Simulation summary

We ran vdW-DF-C09 on Sr2MgWSe6 [I4/m, #87] and found that its volume is 25.0 Å³ per atom.
When IrCuAl2 [P4/mmm, #123] is calculated with PBE, the volume is 13.5 Å³ per atom.